First-principles data

A C atom (bonded to 2 H, O and C) of intact adsorbed BuOH on clean Ru(0001) (at a coverage of 0.99/nm²) was studied in r2SCAN ΔSCF on r2SCAN+rVV10 geometries (remark: its lab check passed, but had no case like this), where its core-level C 1s binding energy (from the Fermi level, calibrated to one measured line) equals 286.41 eV.